Task: estimate the r²SCAN + Boltzmann transport with a constant mean free path result for Lu5NiPb3 intermetallic (P6_3/mcm, hexagonal) (r2SCAN-relaxed structure) (remark: this method missed its lab check).
Answer: apparent charge-carrier density from the modulus of the mean Hall constant at 295 K 1.46 ×10²² cm⁻³ and μH/λ at 295 K (mean free path λ in nm) 1.81 cm² V⁻¹ s⁻¹

Q: What does r²SCAN+rVV10 give for cerium-doped HfO2 in the polar Pca2_1 phase, Ce on 6.25% of cation sites ((111) epitaxial film, +1% biaxial strain, alloy modeled by one Hf30Ce2O64 SQS)?
A: The Ce effective coordination number is 6.7, the average bond length of Ce is 2.267 Å, the Hf effective coordination number is 6.7, the average bond length of Hf is 2.140 Å, the O effective coordination number is 3.4 and the average bond length of O is 2.145 Å.

Q: What does ωB97M-V/SMD//B3LYP-D4 with 12 explicit outer waters give for aqueous [Fe(NH3)4(H2O)2]²⁺ (octahedral, quintet) (remark: a species may have a lower form)?
A: The total IAO charge of the explicit outer hydration shell is 0.30 e.

Q: What does r²SCAN-D4//ωB97X-D3(BJ) give for gaseous CoOF2 (name: difluorooxocobalt) (remark: not checked against measurements; lacks the spin-orbit correction)?
A: The first adiabatic ionization energy is 12.50 eV.

Task: estimate the RPBE//r²SCAN+rVV10 result for the reaction O-H* + InCp → O-In* + CpH (first ligand exchange) on hydroxylated bixbyite In2O3(111) surface with a bridging OH density of 3.4 nm⁻² (lateral cell area of 1.78 nm²) (remark: not checked against measurements).
Answer: E_ads before reaction (negative = bound) -0.56 eV, ΔE_rxn from the separated reactants to the separated products -0.03 eV, reaction energy from separated reactants to adsorbed products, before desorption 0.12 eV and desorption energy of the gas-phase product -0.15 eV

Task: estimate the r²SCAN on r²SCAN+rVV10 geometries result for a Si atom (in C3H9Si; bonded to 3 C, and to F of the surface) of reacted SiHMe3 (split into C3H9FSi (with F from the slab, with no bond to the surface) and H (on Si)) on Si(100)-(2×1), with one F on each dimer atom (coverage 0.85 per nm²) (remark: other products may be lower).
Answer: ground-state Bader charge of Si 2.91 e, Bader atomic charge q(Si) in the core-hole final state, hole charge counted 2.17 e and Bader electrons gained by the adsorbate upon core-hole creation (overestimates the charge transfer) 0.15

Task: estimate the HSE06 result for a Si dangling bond (backed by three Si, a centre of the Pb family) near the interface of SiO2 on (001)-oriented Si (structure model 2) (1.2 Å into the Si from interface 2, total charge 0, reaction: Si-H + H2O → Si-OH + H2) (remark: one path at one site in one model; a route with other bond changes is lower; not checked against measurements).
Answer: transition-state energy relative to the isolated neutral passivated site and gas-phase H2O 2.44 eV

Task: estimate the optB88-vdW//rev-vdW-DF2 result for Co(CO)4(g) + 2 SiHCl3(g) + 2 H2(g) → CoSi2(s) + 4 CO(g) + 6 HCl(g) (remark: this method missed its lab check, putting depositions too far uphill).
Answer: reaction energy without zero-point or thermal corrections 5.83 eV, thermodynamic driving force as ΔG of reaction at 200 °C, each gas at 1 bar 2.44 eV, thermodynamic driving force as ΔG of reaction at 300 °C, each gas at 1 bar 1.78 eV and thermodynamic driving force as ΔG of reaction at 400 °C, each gas at 1 bar 1.13 eV

Q: What does ωB97X-D3(BJ) give for gaseous Sn(NH2)2 (name: diamidotin)?
A: The stockholder (Hirshfeld) charge on Sn is 0.37 e and the Hirshfeld charge on each NH2 ligand is -0.19 e.

Q: What does harmonic transition-state theory on optB88-vdW//rev-vdW-DF2 give for the reaction Al(EtCp)(CH3)2* → Al(CH3)2* + (EtCp)* on Al/Ir-terminated IrAl(110) (remark: the same calculation in rev-vdW-DF2 missed its lab check on barriers)?
A: The log10 of the forward rate constant in s⁻¹ at 200 °C is 8.9, the log10 of the forward rate constant in s⁻¹ at 300 °C is 9.7, the log10 of the forward rate constant in s⁻¹ at 400 °C is 10.3, the log₁₀(k_−1/s⁻¹), reverse step, per site with θ = 1 for each reacting adsorbate, T = 300 °C is 8.3 and the log10 of the reaction probability per gas-surface collision at 300 °C is 0.0.

Q: What does r²SCAN on r²SCAN+rVV10 geometries give for the adsorbed product of the step O-SiMe2(NMe2)* + H2O → O-SiMe(NMe2)(OH)* + CH4 (earlier: SiMe2(NMe2)2 binds at O-H and loses NMe2 as HNMe2) on α-cristobalite SiO2(101) with 4.9 single silanols per nm² (coverage 0.61 per nm²) (remark: the product may have lower forms)?
A: The ΔVL on adsorption with respect to the adsorbate-free substrate is -0.40 eV.

Q: What does r²SCAN+rVV10 give for a shorted capacitor of wurtzite AlN (0001) between N-ended WN(0001) electrodes (8 cation planes thick, NiAs-type WN strained to fit the film, abrupt single-domain model) (remark: not checked against measurements; an electrode reconstructed; sensitive to spin)?
A: The mid-film electric displacement is 135.5 μC/cm2.

Q: What does HSE06 on r²SCAN geometries give for the Al PKA in aluminum nitride (AlN) (P6_3mc, hexagonal) (wurtzite, PKA bonded to 4 N, 192-atom supercell at 0 K, launched toward a bonded neighbor about 3° off that bond axis, 3° from the direction to a bonded neighbor, 108° from the c axis, impact parameter 0.1 Å with the N atom 1.9 Å ahead, single trajectory at a PKA energy of 20.6 eV) (remark: not checked against measurements)?
A: The maximum potential energy along the trajectory relative to the perfect crystal is 15.62 eV.

Task: estimate the r²SCAN on HSE06 geometries result for the (H_i–V_Mg) defect complex in rocksalt magnesium oxide (charge 0, spin 1/2, about C4v symmetry, nucleus: Mg with 6 O at 2.01 to 2.23 Å, 2.23 Å from the atom with the most spin) (remark: HSE06, which gave the structure, may spread the hole too far; the isotropic part lacks core polarization).
Answer: isotropic part of the ²⁵Mg hyperfine tensor 4.39 MHz and ²⁵Mg axial hyperfine parameter b (A∥ = a + 2b) -0.61 MHz

Q: What does ωB97M-V/SMD//B3LYP-D4 with 12 explicit outer waters plus a DLPNO-CCSD(T) correction found without them give for ligand substitution in aqueous medium ([Ti(OH)4(H2O)2] + C6H6O3 ⇄ [Ti(C6H5O3)(OH)3(H2O)] + 2 H2O) (ligand, in any protonation state: maltolate) (remark: not checked against measurements, and ωB97M-V/SMD's mean absolute error on binding constants is 1.8 log units)?
A: The common logarithm of the reaction equilibrium constant at 25 °C is 12.5.

Task: estimate the a collision-limit estimate on ωB97M-V//PBE0-D3(BJ) result for the gas-phase reaction PtBr2 → PtBr + Br (remark: not checked against measurements; spin-orbit coupling is treated only roughly; the program warned about an electronic state).
Answer: upper limit of log10 k∞ (k∞ in s⁻¹) at 200 °C -12.1, upper limit of log10 k∞ (k∞ in s⁻¹) at 300 °C -7.0 and upper limit of log10 k∞ (k∞ in s⁻¹) at 400 °C -3.5